Calculated properties

Task: estimate the DFT-HSE06 result for Ca1 K2 O6 Te2 in R-3m.
Answer: computed energy band gap 4.89 eV

Q: What does DFT-r2SCAN give for Nb1 Se4 Ti1 in P2/m?
A: The volume is 23.1 Å³/atom.